{"formula": "WP", "sg": "No. 194", "case": "at 2.5 GPa, starting from the NiAs-type structure", "xc": "LDA (VWN)", "remark": "doubtful: it includes the strain energy of another functional's geometry", "relative enthalpy ΔH (vs. WC-type) [meV atom⁻¹]": 67.80}